Calculated properties

formula & space group & system & theory & calculated largest eigenvalue gap in the neighborhood of the Fermi level [eV] & calculated highest occupied to lowest unoccupied eigenvalue gap [eV] \\
\hline
B7P2As3Sb2 & R3m & Ge-on-P substitution (Ge_P) (site 1 of 2), 1 in 6 & r2SCAN-L & 0.716 & 0.000 \\